DFT results

Compound & Symmetry & System & Theory & Remark & Result \\
\hline
β-Ga2O3 & C2/m & Co on Ga's site, charge -1, spin 3/2, on the Ga site with 6 O at a mean 2.00 Å, about Cs symmetry, nucleus: Ga with 4 O at 1.84 Å, 3.26 Å from the atom with the most spin & PBEsol on HSE06 geometries & - & nuclear quadrupole coupling constant (NQCC) of gallium-69 -19.2 MHz; atomic spin population (Voronoi partitioning) 0.002 electrons \\
IGZO & No. 10 & missing zinc atom (v$_\text{Zn}$), Ga and Zn ordered in rows, charge -1, spin 1/2, about Cs symmetry, nucleus: Ga with 5 O at 1.85 to 2.18 Å, 4.46 Å from the atom with the most spin, mean of 2 alike & r2SCAN on HSE06 geometries & this charge is never the stable one & nuclear quadrupole coupling constant (NQCC) of gallium-69 13.7 MHz; atomic spin population (Voronoi partitioning) 0.000 electrons \\
gallium nitride & - & silicon-on-gallium substitution next to a missing gallium atom (Si$_\text{Ga}$–v$_\text{Ga}$), charge 0, spin 1, about C1 symmetry, nucleus: Ga with 4 N at 1.91 to 1.99 Å, 5.15 Å from the atom with the most spin & DFT-HSE06 & the ground state is unsure & nuclear quadrupole coupling constant (NQCC) of gallium-69 -14.7 MHz; η$_{EFG}$ 0.13; atomic spin population (Voronoi partitioning) -0.006 electrons; N$_s$↑ − N$_s$↓ in the atom's PAW sphere -0.006 electrons; PAW-sphere p spin population of the atom -0.011 electrons; d-orbital spin population in the atom's PAW sphere 0.009 electrons \\